Within GW (G₀W₀@HSE06), LiAgMgSiSe3Te (P1) is found to have a computed VBM–CBM gap of 2.77 eV.
Within hybrid DFT (HSE06), In2SrCl2Br2 (C2/m) is found to have a computed minimum vertical band gap of 3.510 eV.
Cs3K2AgSb2 (R-3m) was studied in DFT-LDA, where its softest optical mode frequency at q = 0 (negative if unstable) equals 36.76 1/cm.
HgMn4S2Te3 (R3m) was studied in hybrid DFT (HSE06) (remark: not the ground state), where its maximum local spin moment equals 4.644 Bohr magnetons.